{"compound": "amorphous mixed oxide of indium, gallium and zinc in the atomic proportions 3:1:1", "system": "Ga atom (bonded to 5 O at 1.89 to 2.07 Å), quenched sample no. 7, free of defects", "method": "r2SCAN", "remark": "such values missed their lab check; a learned potential made the glass", "⁷¹Ga quadrupole coupling constant (C_Q) [MHz]": -15.0, "EFG asymmetry parameter η": 0.75}
{"compound": "NbAs", "space_group": "I41md", "system": "free-standing (112) slab, 1.13 nm thick,, 10-atomic-layer slab, asymmetric termination, ordered N adsorption on the Nb-terminated top side at a coverage of 3.2 × 10¹⁴ atoms/cm²", "method": "PBEsol on rescaled r2SCAN geometries", "remark": "functionals differ widely on its moments", "density of states at the Fermi energy per conductor atom [states/(eV atom)]": 0.511}
{"compound": "bare Ru(0001)", "system": "band of the antisymmetric deformation of CH3 bonded to Ga (4 modes per cell) at the reacting site after the step GaMe3 → GaMe2* + Me*, 1.0 nm² cell", "method": "r2SCAN+rVV10", "remark": "such values missed their lab check in r2SCAN+rVV10; the product may have lower forms", "intensity-weighted harmonic frequency ΣI_iω_i/ΣI_i [cm^-1]": 1420, "harmonic frequency with H replaced by D [cm^-1]": 1029}
{"compound": "RuAl", "space_group": "Pm-3m", "system": "W migration by the vacancy mechanism, starting from W on Ru's site and a vacancy of Ru, whose lowest pair has W moved to Al's site, rich limits set by the pure elements or spontaneous vacancies, ignoring other compounds", "method": "optB86b-vdW on r2SCAN geometries", "remark": "the same calculation in r2SCAN missed its lab check; an upper bound; diffusion in real samples may be far faster", "E_a for diffusion, equilibrium c_v, Ru-rich [eV]": 3.61, "E_a for diffusion, equilibrium c_v, Al-rich [eV]": 2.35}
{"compound": "OsAl", "space_group": "Pm-3m", "system": "Ar at a vacancy trap on the Al sublattice", "method": "RPBE on rescaled r2SCAN geometries", "remark": "not checked against measurements; the small cell strains the interstitial, raising its energy; the lone vacancy reconstructs, with one Os atom moved from its own site to a site of Al", "log10 of the vacancy concentration per host atom required to trap 50% of the Ar at 100 °C": -80.0, "log10 of the vacancy concentration per host atom required to trap 50% of the Ar at 400 °C": -44.2, "log10 of the vacancy concentration per host atom required to trap 50% of the Ar at 800 °C": -27.6}
{"compound": "SiH2F-SiH3 silicon model cluster with its Si-Si bond oxidized by H2O2 + F⁻ in aqueous solution", "system": "3 additional explicit water molecules, 1 M preassociated etchant, stepwise oxidation", "method": "ωB97M-V/SMD//B3LYP-D4", "remark": "this method missed its lab check", "electronic energy of the pre-reaction complex with respect to the separated reactants [kJ/mol]": -32.4, "relative electronic energy of the adduct intermediate (separated reactants set to zero) [kJ/mol]": -34.0, "electronic energy of the second transition state relative to the separated reactants (Si-O forms, Si-Si breaks, O-O breaks and 2 H transfers) [kJ/mol]": 13.1, "ΔE_el(separated reactants → product complex) [kJ/mol]": -605.8}
{"compound": "InGaZnO4", "space_group": "P2/m", "system": "Sn_In–N_O pair, cation-ordered cell, In site with 6 O neighbours (mean In–O 2.19 Å), O site with 1 Ga + 3 In neighbours (mean 2.15 Å), total moment 1 μB at q = +3 and 2 μB at q = +2, metastable configuration at q = +2", "method": "HISS", "remark": "it has rearranged away from the named sites; one charge is never the lowest (negative U); the pair isn't bound at some charges; such values missed their lab check", "structural relaxation energy of the q = +3 state from the atomic positions of the q = +2 state [eV]": 1.56}
{"compound": "non-centrosymmetric orthorhombic ZrO2 (Pca2_1) with a cation-site Al fraction of 12.5%, a compensating O-site vacancy fraction of 3.12% and dopant clustering on adjacent sites", "system": "Zr28Al4O62 supercell, zero stress", "method": "LDA", "remark": "not checked against measurements", "a lattice parameter [Å]": 5.172, "unit-cell edge b [Å]": 4.967, "lattice parameter c [Å]": 4.996}
{"compound": "amorphous mixed oxide of indium, gallium and zinc in the atomic proportions 2:1:3", "system": "In atom (neighbours O at 2.15, 2.17, 2.23, 2.24 and 2.26 Å; H at 1.74 Å; nearest metal Zn at 3.00 Å; 1.74 Å from the defect) at an O vacancy holding one H (charge -1; as H on metal; the missing O was bonded to 1 In, 1 Ga and 1 Zn; nearest metals Zn at 1.7 Å, Ga at 1.7 Å, In at 2.3 Å, In at 2.8 Å and Zn at 3.2 Å)", "method": "r2SCAN", "remark": "not checked against measurements; a learned potential made the glass; it may ionize in a larger cell; metals trap two of the electrons, and in HSE06 such forms are almost never as stable as charge +1; without the cell's charged background, about 0.2 eV higher per unit of positive charge; with the core hole its sign may differ", "initial-state In 1s core-level binding energy shift relative to the In average in the defect-free film [eV]": -0.68, "change in the atom's initial-state In 1s binding energy on introducing the defect [eV]": -0.71}
{"compound": "ordered In0.25Al0.75As", "space_group": "P-43m", "system": "La_In, ordered compound, μ_i set to the pure elements", "method": "HSE06", "remark": "a hybrid suits this metal reservoir poorly; not checked against measurements", "E_form (E_F at midgap) [eV]": -0.32, "preferred defect charge q with the electron chemical potential at mid-gap [e]": 0.00, "formation energy in the 0 charge state with the Fermi level at the valence band maximum [eV]": -0.32}
{"compound": "fluorine-terminated anatase TiO2(101) (5.2 terminal F/nm², 5.2 bridging F/nm²)", "system": "C atom (bonded to 3 H and C) of intact adsorbed acetic acid, θ = 0.86 nm⁻²", "method": "PBEsol ΔSCF on r2SCAN+rVV10 geometries", "remark": "not checked against measurements", "chemical shift ΔE_b of the carbon 1s binding energy relative to carbon bonded to 3 hydrogen atoms and to carbon in AcOH vapour [eV]": 0.03}
{"compound": "Ni2Si", "space_group": "Pnma", "system": "unsupported nanowire of diameter 0.57 nm with its axis along [010], made, 9-atom Ni6Si3 repeat unit, axial transport at 300 K", "method": "PBEsol on rescaled r2SCAN geometries", "remark": "not checked against measurements; functionals differ widely on its moments", "ballistic quantum conductance at ΔE_F = -0.2 eV [G₀]": 3.08, "ballistic quantum conductance at ΔE_F = +0.1 eV [G₀]": 1.83, "ballistic quantum conductance at ΔE_F = +0.2 eV [G₀]": 3.48}